Computed values

YTiSi (space group P4/nmm); DFT (r2SCAN); ΔEf: -0.74 eV per atom